Simulation summary

Task: estimate the DFT (r2SCAN) result for a (01$\bar{1}$2)-oriented Ba$_{3}$CaRuO$_{6}$ surface (space group No. 167) (outermost layer a half-occupied layer of BaCa, subsurface O).
Answer: work function Φ 2.2 eV

Q: What does DFT (r2SCAN) give for a (010)-oriented Sc$_{5}$Rh$_{2}$In$_{4}$ surface (space group No. 55) (outermost layer Sc, subsurface In)?
A: The work function Φ is 3.4 eV.

Task: estimate the DFT (r2SCAN) result for a (001)-oriented Sr$_{2}$Au$_{4}$GaSi$_{3}$ surface (space group No. 115) (outermost layer Sr, subsurface Si).
Answer: work function Φ 2.5 eV

Task: estimate the DFT (r2SCAN) result for a (100)-oriented LaPdGa surface (space group No. 62) (outermost layer La, subsurface Ga).
Answer: work function Φ 2.5 eV

Q: What does DFT (r2SCAN) give for the (101) surface of Ba2Ti2Fe2As4O (space group I4/mmm) (ending in As over Fe)?
A: The work function Φ is 3.2 eV.

Q: What does DFT (r2SCAN) give for the (111) surface of vasilite (Pd$_{16}$S$_{7}$) (outermost layer 3 Pd, subsurface 3 S and 9 Pd)?
A: The work function Φ is 5.1 eV.

Task: estimate the DFT (r2SCAN) result for a (0001)-oriented Sc$_{4}$PdAgZn$_{2}$ surface (space group No. 166) (outermost layer Ag, subsurface Sc).
Answer: work function Φ 3.6 eV

Task: estimate the DFT (r2SCAN) result for a (0001)-oriented Mn5Si3-type Zr$_{5}$Si$_{3}$ surface (outermost layer 2 Zr, subsurface Zr$_{3}$Si$_{3}$).
Answer: work function Φ 2.8 eV

Q: What does DFT (r2SCAN) give for a (101)-oriented Zr$_{5}$Si$_{2}$Te surface (space group No. 140) (outermost layer Zr, subsurface Zr and Zr)?
A: The work function Φ is 3.4 eV.

Task: estimate the DFT (r2SCAN) result for a (001)-oriented Sc$_{2}$Mg$_{2}$CuAgAu$_{2}$ surface (space group No. 115) (outermost layer a half-occupied layer of AgAu, subsurface ScMg).
Answer: work function Φ 4.0 eV

Q: What does DFT (r2SCAN) give for a (10$\bar{1}$1)-oriented V$_{3}$AlC$_{2}$ surface (space group No. 194) (outermost layer Al (out of VAlC), subsurface V, VC (out of VAlC), V, C, AlC (out of VAlC) and V)?
A: The work function Φ is 4.3 eV.

Task: estimate the DFT (r2SCAN) result for the (11-21) surface of Ca6Sn2Ge (space group P-62m) (ending in CaGe over Ca).
Answer: work function Φ 2.9 eV

Q: What does DFT (r2SCAN) give for the (11-21) surface of LaRhIn (space group P-62m) (ending in half a plane of RhIn over La)?
A: The work function Φ is 3.5 eV.

Q: What does DFT (r2SCAN) give for a (100)-oriented MnCo$_{4}$Al$_{5}$ surface (space group No. 123) (outermost layer 5 Al, subsurface MnCo$_{4}$)?
A: The work function Φ is 3.6 eV.

Task: estimate the DFT (r2SCAN) result for a (101)-oriented LaMnCuGe$_{2}$ surface (space group No. 119) (outermost layer La, subsurface Cu).
Answer: work function Φ 2.1 eV

Task: estimate the DFT (r2SCAN) result for a (100)-oriented LaCoSi$_{3}$ surface (space group No. 107) (outermost layer LaCoSi$_{3}$, subsurface LaCoSi$_{3}$).
Answer: work function Φ 3.9 eV